Calculated properties

| crystal | space group | case | method | remark | total hafnium spin population [electrons] | total oxygen spin population [electrons] | total tungsten spin population [electrons] | total zirconium spin population [electrons] |
|---|---|---|---|---|---|---|---|---|
| ordered Hf0.5Zr0.5O2 | Pc | V_O-W_Hf, spin-1/2 center of approximate C1 symmetry in the -1 charge state, on the O site bonded to 1 Hf and 2 Zr (mean bond length 2.11 Å), polar o-phase, Hf and Zr ordered on alternate (001) planes | r2SCAN on HSE06 geometries | this charge is never the stable one; the ground state is unsure | 0.01 | 0.19 | 0.80 | 0.00 |